Computed values

## CuSbSe(010) surface (space group Pnma, No. 62), slab thickness = 10.2 Å
DFT-PBEsol results
surface energy: 0.44 J/m^2

## TiNbAl(10-10) surface (space group P6_3/mmc, No. 194), slab thickness = 7.9 Å
MACE-MPA-0 (machine-learned potential) results
surface energy: 1.98 J/m^2